Q: What does PBEsol on rescaled r2SCAN geometries give for a pair of substitutional manganese atoms on the Ru sublattice of Ru (P63/mmc) (96-site supercell, r = 4.25 Å, lattice-site spacing 4.27 Å, 3 shared neighbours of the host, ↑↑ moments) (remark: the same calculation in r2SCAN missed its lab check on indium's pairs in Cu and Ag; the functionals find different magnetic states)?
A: The binding energy (positive if they attract) is -0.001 eV.

Q: What does HSE06+rVV10 on r2SCAN+rVV10 geometries give for one Ca atom on free-standing pristine monolayer InSe (remark: the same calculation in r2SCAN+rVV10 missed its lab check; may not be converged; a lower state that displaces an atom of the sheet isn't counted)?
A: The binding energy (at its deepest site, against the free atom, positive if bound) is 1.12 eV.

Q: What does PBEsol on rescaled r2SCAN geometries give for the Si-F complex (substitutional Si and off-center substitutional F on two Mo sites) in Mo (Im-3m) (108-site supercell, pair separation 3.34 Å, lattice-site separation 2.73 Å, 1 common host neighbor, F coordinated by 5 Mo) (remark: the same calculation in r2SCAN missed its lab check on indium's pairs in Cu and Ag; may include binding to the vacancy beside F)?
A: The binding energy (positive if they attract) is 0.120 eV.

Q: What does RPBE on rescaled r2SCAN geometries give for interstitial H paired with Mn substituting for Cu in Al2Cu (I4/mcm) (θ structure, 96-site cell, d = 1.60 Å, 3 host atoms neighbouring both, H with 3 Al neighbours) (remark: not checked against measurements; the functionals find different magnetic states; may not be converged with the k-mesh)?
A: The binding energy (positive if they attract) is 0.100 eV.

Q: What does PBEsol on rescaled r2SCAN geometries give for the Al-Mo complex formed by replacing two Cu atoms with one Al and one Mo in Cu (Fm-3m) (108-site cell, d_pair = 3.54 Å, site-to-site distance 3.57 Å, 4 host neighbors in common) (remark: the same calculation in r2SCAN missed its lab check on indium's pairs in Cu and Ag; may not be converged with the k-mesh)?
A: The binding energy (positive if they attract) is 0.042 eV.

Q: What does RPBE on rescaled r2SCAN geometries give for the C-O pair (both atoms off-center substitutionals on Ni sites) in AlNi (Pm-3m) (CsCl type, 108-site supercell, r = 2.79 Å (lattice-site distance 4.05 Å), 2 common host neighbours, C has 1 Ni and 4 Al nearest neighbours, O has 4 Al and 1 Ni) (remark: not checked against measurements; the lone C has another site of nearly the same energy; may include binding to the vacancies beside the guests)?
A: The binding energy (positive if they attract) is 0.399 eV.